Within PBEsol on HSE06 geometries, a Lu–Nb defect pair (Lu(Hf)–Nb(Hf)) in monoclinic hafnium dioxide in P21/c, no. 14 (+1 charge state, S = 1/2, symmetry close to C1) is found to have a net spin on all the Hf atoms of -0.04 electrons, a net spin on all the Lu atoms of 0.01 electrons, a net spin on all the Nb atoms of 0.00 electrons and a net spin on all the O atoms of 1.04 electrons.